First-principles data

[DFT (PBEsol)] orthorhombic Mg3HgF8 [Pmmm] (remark: doubtful): wavenumber of the lowest-lying optical phonon at the Brillouin zone centre (negative if imaginary) = -47.14 cm⁻¹
[PBE+D3(BJ)] CdCl2 [Fm-3m]: wavenumber of the lowest-lying optical phonon at the Brillouin zone centre (negative if imaginary) = 91.60 cm⁻¹, ⟨ε∞⟩ = 4.364, direction-averaged n(0) = 2.089, extraordinary minus ordinary refractive index = 0.000 [experiment: CdCl2 (R-3m): refractive index 1.714 (at 589 nm, least principal value)]